cubic ThBi3 (Pm-3m, #221) was studied in DFT-PBEsol, where its density of states within about 0.4 eV of the Fermi level equals 0.513 states/eV per atom and its highest zone-centre vibration of the computed cell equals 100.7 cm⁻¹.